Within revPBE+D3, rock-salt AgBr is found to have an incompressibility of 47 GPa. In experiments on AgBr (Fm-3m), the bulk modulus is 40.5 GPa.